{"compound": "pair of neutral S and I atoms in vacuum", "system": "lowest electronic state found, positive when I carries the partial positive charge", "method": "scalar-relativistic r2SCAN", "μ(R = 2 Å) [D]": 1.31, "μ(R = 2.2 Å) [D]": 1.24}
{"compound": "gaseous Sc(iPr)3", "method": "PBE0-D3(BJ)", "μ [D]": 0.89, "energy of the highest occupied molecular orbital [eV]": -5.60, "calculated E_gap (HOMO-LUMO) [eV]": 4.92, "zero-point energy (ZPE) [kJ mol⁻¹]": 716.2, "standard entropy S° at 298 K [J/(mol K)]": 536, "harmonic IR peak position of the most intense band [cm⁻¹]": 2972}
{"compound": "gaseous SiCl2(CH3)2", "method": "PBE0-D3(BJ)", "permanent dipole moment [D]": 2.41, "HOMO level [eV]": -8.64, "calculated ΔE_HOMO-LUMO [eV]": 8.30, "zero-point energy (ZPE) [kJ mol⁻¹]": 203.6, "standard entropy S° at 298 K [J/(mol K)]": 359}
{"compound": "gaseous Hf(OSi(OSiH3)2(cyclo[CHCHCHCHCH]))(CH3)2Cp", "method": "ωB97X-D3(BJ)", "molecular dipole moment [D]": 1.77}
{"compound": "gaseous Al(OH)3", "method": "PBE0-D3(BJ)", "μ [D]": 0.00, "energy of the highest occupied molecular orbital [eV]": -9.12, "calculated E_gap (HOMO-LUMO) [eV]": 8.18, "zero-point energy (ZPE) [kJ mol⁻¹]": 108.9, "standard entropy S° at 298 K [J/(mol K)]": 305, "harmonic IR peak position of the most intense band [cm⁻¹]": 645}
{"compound": "pair of neutral B and Ta atoms in vacuum", "system": "lowest electronic state found, positive when Ta carries the partial positive charge", "method": "scalar-relativistic r2SCAN", "μ(R = 1 Å) [D]": -0.21, "μ(R = 1.1 Å) [D]": 1.91, "μ(R = 1.2 Å) [D]": 3.31, "μ(R = 1.3 Å) [D]": 3.85, "μ(R = 1.4 Å) [D]": 4.03, "μ(R = 1.5 Å) [D]": 2.66}
{"compound": "gaseous Fe(CO)3(CNMe)", "system": "name: tricarbonyl(methyl isocyanide)iron", "method": "ωB97M-V without VV10//ωB97X-D3(BJ)", "remark": "a ground state's spin is unsure", "molecular dipole moment [D]": 7.73}
{"compound": "gaseous [FeCl3]2", "method": "PBE0-D3(BJ)", "remark": "a ground state's spin is unsure", "μ [D]": 0.01, "energy of the highest occupied molecular orbital [eV]": -9.32, "calculated E_gap (HOMO-LUMO) [eV]": 4.48, "zero-point energy (ZPE) [kJ mol⁻¹]": 23.0, "standard entropy S° at 298 K [J/(mol K)]": 484, "harmonic IR peak position of the most intense band [cm⁻¹]": 474}
{"compound": "gaseous ScI", "system": "name: scandium monoiodide", "method": "ωB97M-V without VV10//ωB97X-D3(BJ)", "remark": "a ground state's spin is unsure", "molecular dipole moment [D]": 4.16}
{"compound": "pair of neutral O and Au atoms in vacuum", "system": "lowest electronic state found, positive when Au carries the partial positive charge", "method": "scalar-relativistic r2SCAN", "μ(R = 1.1 Å) [D]": -1.13, "μ(R = 1.2 Å) [D]": -0.22, "μ(R = 1.3 Å) [D]": 0.62, "μ(R = 1.4 Å) [D]": 1.35, "μ(R = 1.5 Å) [D]": 1.93, "μ(R = 1.6 Å) [D]": 2.37}
{"compound": "gaseous InMe3(OH2)", "method": "PBE0-D3(BJ)", "μ [D]": 2.84, "energy of the highest occupied molecular orbital [eV]": -6.64, "calculated E_gap (HOMO-LUMO) [eV]": 5.78, "zero-point energy (ZPE) [kJ mol⁻¹]": 340.1, "standard entropy S° at 298 K [J/(mol K)]": 449, "harmonic IR peak position of the most intense band [cm⁻¹]": 358}
{"compound": "pair of neutral Cl and Fe atoms in vacuum", "system": "lowest electronic state found, positive when Fe carries the partial positive charge", "method": "scalar-relativistic r2SCAN", "μ(R = 0.5 Å) [D]": 0.65, "μ(R = 0.6 Å) [D]": 2.66, "μ(R = 0.7 Å) [D]": 4.18, "μ(R = 0.8 Å) [D]": 3.18, "μ(R = 0.9 Å) [D]": 2.36, "μ(R = 1 Å) [D]": 0.45}
{"compound": "gaseous SiMe3(nPr)", "method": "PBE0-D3(BJ)", "μ [D]": 0.02, "energy of the highest occupied molecular orbital [eV]": -7.80, "calculated E_gap (HOMO-LUMO) [eV]": 7.56, "zero-point energy (ZPE) [kJ mol⁻¹]": 537.0, "standard entropy S° at 298 K [J/(mol K)]": 433, "harmonic IR peak position of the most intense band [cm⁻¹]": 857}
{"compound": "gaseous RuH(C2H5)CpCl(CO)", "method": "ωB97X-D3(BJ)", "remark": "a species has a lower, rearranged form", "molecular dipole moment [D]": 5.72}
{"compound": "gaseous AlMe2Cl(NH3)", "method": "PBE0-D3(BJ)", "μ [D]": 5.61, "energy of the highest occupied molecular orbital [eV]": -7.14, "calculated E_gap (HOMO-LUMO) [eV]": 6.18, "zero-point energy (ZPE) [kJ mol⁻¹]": 293.2, "standard entropy S° at 298 K [J/(mol K)]": 400, "harmonic IR peak position of the most intense band [cm⁻¹]": 741}
{"compound": "gaseous Hnacnac", "system": "name: N,N'-dimethyl-2,4-pentanediimine (enamine)", "method": "ωB97M-V without VV10//ωB97X-D3(BJ)", "molecular dipole moment [D]": 1.17, "static isotropic electronic polarizability α_iso [Å³]": 17.1}
{"compound": "gaseous BBr3(SMe2)", "method": "PBE0-D3(BJ)", "μ [D]": 6.13, "energy of the highest occupied molecular orbital [eV]": -7.40, "calculated E_gap (HOMO-LUMO) [eV]": 6.81, "zero-point energy (ZPE) [kJ mol⁻¹]": 221.0, "standard entropy S° at 298 K [J/(mol K)]": 441, "harmonic IR peak position of the most intense band [cm⁻¹]": 682}
{"compound": "gaseous YCl2(SH)", "system": "name: dichloro(sulfanyl)yttrium", "method": "ωB97M-V without VV10//ωB97X-D3(BJ)", "molecular dipole moment [D]": 0.47}
{"compound": "gaseous PtS2", "system": "name: platinum disulfide", "method": "ωB97M-V without VV10//ωB97X-D3(BJ)", "remark": "spin-contaminated", "molecular dipole moment [D]": 0.02}
{"compound": "gaseous OsO3", "method": "ωB97X-D3(BJ)", "molecular dipole moment [D]": 0.00}
{"compound": "gaseous Al(N(CH3)2)(CH3)Cl", "method": "ωB97X-D3(BJ)", "molecular dipole moment [D]": 2.26}
{"compound": "gaseous SnMe3(OMe)", "system": "name: methoxotrimethyltin", "method": "ωB97M-V without VV10//ωB97X-D3(BJ)", "molecular dipole moment [D]": 2.00}
{"compound": "gaseous HfH(iPr)3", "system": "name: hydridotriisopropylhafnium", "method": "ωB97M-V without VV10//ωB97X-D3(BJ)", "molecular dipole moment [D]": 1.13}
{"compound": "gaseous BrNO", "system": "name: nitrosyl bromide", "method": "ωB97M-V without VV10//ωB97X-D3(BJ)", "molecular dipole moment [D]": 1.89}